Calculated properties

Compound & Case & Functional & Remark & Result \\
\hline
2H-MoS2 & defect pair of a carbon-on-sulfur substitution and a carbon-on-sulfur substitution, 2H polytype, at the measured lattice, charge 0, D3h symmetry, local vibrational mode: the 3rd highest of 5, shared by the defect's C and C, 2-fold degenerate & DFT-HSE06 & - & harmonic frequency ω 632 1/cm \\
amorphous In-Ga-Zn-O (In:Ga:Zn = 5:1:6) & O atom (bonded to 2 In and 2 Zn; 3.75 Å from the defect) at an O vacancy with one H 2.5 Å away (charge -1; as H on metal; the missing O was bonded to 2 In and 2 Zn; the metals nearest to the vacant site are In at 1.6 Å, In at 1.9 Å, In at 2.5 Å, Zn at 2.5 Å and Zn at 2.8 Å) & HSE06 on r2SCAN geometries & such values missed their lab check; a learned potential made the glass; it may ionize in a larger cell; metals trap two of the electrons, and in HSE06 such forms are almost never as stable as charge +1; includes a lasting rearrangement of the glass & ¹⁷O QCC (C_Q) 3.18 MHz \\
one tantalum atom adsorbed on the bare (0001) face of β-phase Si3N4 & - & transition-state theory on PBEsol with r2SCAN+rVV10's prefactor & the same calculation in r2SCAN+rVV10 missed its lab check on barriers; the surface is metastable, as it has a lower form & single-path hopping rate in the most favorable direction at 25 °C 2.1e-49 s⁻¹; single-path hopping rate in the most favorable direction at 100 °C 4.5e-37 s⁻¹; single-path hopping rate in the most favorable direction at 250 °C 4.9e-23 s⁻¹; single-path hopping rate in the most favorable direction at 400 °C 3e-15 s⁻¹ \\
bare (0001)-oriented ruthenium surface & ordered monolayer of the amine C10H6F17N (R-NH2 → RNH2*, R = 1H,1H,2H,2H-perfluorodecyl), areal density 3.17 nm⁻², 2-molecule supercell & BEEF-vdW on rev-vdW-DF2 geometries & this kind of calculation missed its lab check; such changes were mostly too negative & work function change upon coating -1.30 eV \\
In–P bond scission in In(OH)2(H2O)-PH2, a molecular model of InP, via acidic hydrolysis with H3O⁺ in water & 1 extra explicit H2O, etchant concentration 1 mol/L, hydrolytic mechanism & ωB97M-V/SMD//B3LYP-D4 & this method missed its lab check; the metal has fewer neighbors than in many solids, so may react far more easily than its film; the metal may hold too few waters; with so few waters the barrier may be far off; ωB97M-V's barriers on metals are below measured ones & gas-phase electronic contribution to the activation free energy at 25 °C 115.4 kJ/mol; implicit solvation contribution to the free energy barrier at 25 °C -7.0 kJ/mol; zero-point component ΔE_ZPE of the Gibbs activation energy at 25 °C -7.6 kJ/mol; thermal enthalpy component of the free energy barrier at 25 °C -8.7 kJ/mol; entropic component of the activation free energy (−TΔS, 25 °C) 19.6 kJ/mol \\
bare Mo(110) & band of the C-H stretch of CH3 bonded to C (the lower in wavenumber of 2 such; one mode per cell) at the reacting site before the step Et* → CH2=CH2* + H* (earlier: Et is adsorbed alone), 1.1 nm² cell & rev-vdW-DF2 & not checked against measurements & infrared intensity I⊥ (per cell, field perpendicular to the surface plane) 7.7 km/mol \\
aqueous-phase TS1 for cleavage of the Y-O bond of the Y2O3 cluster model Y(OH)2(H2O)-OY(OH)2(H2O) by H2O2, with the O-O bond of H2O2 conserved & 3 further explicit waters, etchant at 1 mol/L, a path on which the metal first binds the new group; at this point: Y-O forms & B3LYP-D4/C-PCM & - & magnitude of the imaginary wavenumber 120 1/cm; angle between the incoming and leaving groups at the reaction center 87 degrees \\
non-crystalline HfSiO4 & reaction Si-O + HCl → Si-Cl + H-O of one molecule with one Si-O bond, attack on Si bonded to 4 O, cleaving one typical 1.62 Å bond to O that bridges 2 Si at 138° & PBE0-D3(BJ) on r2SCAN+rVV10 geometries & barely checked against measurements; a learned potential made the glass; other bonds change too; probably about 0.2 eV too low, to judge by coupled cluster on molecules; the search is unsure in glasses with a metal; includes the molecule's move from another atom, where it may react more easily; the attacked bond doesn't fully break & activation energy Ea from the lowest-energy pre-reaction state at the bond 0.90 eV \\